{"formula": "As1 Bi3 Cd1 Ge2 Mg1", "sg": "P1", "xc": "r2SCAN", "remark": "doubtful: it includes the strain energy of another functional's geometry", "energy of mixing from MgCdGe2As4 and MgCdGe2Bi4 in the I-4 structure [meV/atom]": 13.88}